DFT results

r2SCAN+rVV10 with HSE06 band edges run on hexagonal tantalum disilicide (0001) contact to rhombohedral MgPSe3(0001) (remark: this method failed a lab check: a barrier's change between two metals on one substrate) finished: barrier height ΦBn = 0.91 eV, barrier height ΦBp = 2.09 eV
r2SCAN with HSE06 band edges run on erbium monosilicide/gallium nitride (000-1) Schottky contact (remark: this method failed its lab check; 4f levels left out) finished: barrier height ΦBn = 1.08 eV, barrier height ΦBp = 2.08 eV
r2SCAN+rVV10 with HSE06 band edges run on chromium(110)–lithium metasilicate (100) interface finished: barrier height ΦBn = 2.48 eV
r2SCAN+rVV10 with HSE06 band edges run on Pm-3m Cu3Au(111) on R-3 In6WO12(0001) (remark: this method failed a lab check: a barrier's change between two metals on one substrate) finished: barrier height ΦBn = 0.27 eV, barrier height ΦBp = 3.45 eV
r2SCAN with HSE06 band edges run on Ni2Si on H-terminated diamond(111) (remark: this method failed its lab check) finished: barrier height ΦBn = 4.81 eV, barrier height ΦBp = 0.49 eV
r2SCAN+rVV10 with HSE06 band edges run on hexagonal Ta5N6(0001) contact to trigonal lanthanum oxide (0001) (remark: this method failed a lab check: a barrier's change between two metals on one substrate) finished: barrier height ΦBn = 1.07 eV, barrier height ΦBp = 4.21 eV
r2SCAN with HSE06 band edges run on vanadium phosphide/zinc oxide (10-10) Schottky contact (remark: this method failed its lab check) finished: barrier height ΦBn = -0.08 eV, barrier height ΦBp = 2.58 eV
r2SCAN with HSE06 band edges run on Au3Zn on Si(111) (remark: this method failed its lab check) finished: barrier height ΦBn = 0.79 eV, barrier height ΦBp = 0.33 eV
r2SCAN+rVV10 with HSE06 band edges run on cubic rhodium(110) contact to cubic lanthanum aluminate (110) (remark: this method failed a lab check: a barrier's change between two metals on one substrate) finished: barrier height ΦBn = 2.02 eV, barrier height ΦBp = 2.85 eV
r2SCAN+rVV10 with HSE06 band edges run on Ti2CCl2 contact to MoSSe monolayer (S side down) (remark: this method failed a lab check: a barrier's change between two contacts, against spectra) finished: barrier height ΦBn = 0.348 eV, barrier height ΦBp = 1.599 eV
DFT-r2SCAN run on tungsten replacing titanium at the interface of TiC(111) with 4H-SiC(0001), 3.05×10¹⁴ per cm² (remark: the cell has a built-in field; an idealized interface; this method failed its lab check on Si and Ge) finished: electron injection barrier at the contact = 1.02 eV, Schottky barrier height for holes = 1.58 eV
r2SCAN with HSE06 band edges run on YGa/6H-SiC(000-1) Schottky contact (remark: this method failed its lab check) finished: barrier height ΦBn = 1.57 eV, barrier height ΦBp = 1.34 eV